Simulation summary

Task: estimate the PBEsol on HSE06 geometries result for a copper substitutional on titanium in anatase TiO2 (space group I41/amd, #141) (charge -1, spin 1, about D2d symmetry, nucleus: Ti with 6 O at 1.87 to 1.98 Å, 3.74 Å from the atom with the most spin, mean of 4 alike) (remark: not checked against measurements).
Answer: ⁴⁷Ti QCC -9.25 MHz